Computed values

With DFT (r2SCAN), we obtain for IrNi2Sb6 in P-31m a cell volume per atom of 21.6 Å³/atom.

Calculations on Au2SeSO8 in P-4 with DFT (r2SCAN) yield a cell volume per atom of 14.0 Å³/atom.

Calculations on PtNi$_{6}$Cu in P4/mmm with DFT (r2SCAN) yield a cell volume per atom of 11.3 Å³/atom.

Calculations on tin arsenide (SnAs) in R3m with r²SCAN+D3(BJ) yield a cell volume per atom of 28.9 Å³/atom.

With r²SCAN+D3(BJ), we obtain for Fr$_{2}$TlAlF$_{6}$ in Fm$\bar{3}$m a cell volume per atom of 18.8 Å³/atom.

With GFN1-xTB (tight binding), we obtain for In$_{3}$AlGa$_{2}$P$_{6}$ in Cm a cell volume per atom of 23.9 Å³/atom.

Calculations on Ag$_{2}$InBS$_{4}$ in I$\bar{4}$ with r²SCAN+D4 yield a cell volume per atom of 20.0 Å³/atom.

Calculations on Cr$_{4}$AgZnTe$_{8}$ in F$\bar{4}$3m with DFT (r2SCAN) yield a cell volume per atom of 26.8 Å³/atom.

Calculations on Ni3GaTe2 in P63/mmc with rVV10 yield a cell volume per atom of 19.0 Å³/atom.

Calculations on LaFeSi2 in P21/m with SevenNet-0 (machine-learned potential) yield a cell volume per atom of 17.9 Å³/atom.

With DFT (PBEsol), we obtain for ordered Sc$_{4}$Al$_{0.5}$In$_{0.5}$SeS$_{2}$ in C2/m a cell volume per atom of 19.0 Å³/atom.

With DFT (PBEsol), we obtain for Rh$_{4}$Cu$_{3}$Ag$_{2}$ in Imm2 a cell volume per atom of 13.6 Å³/atom.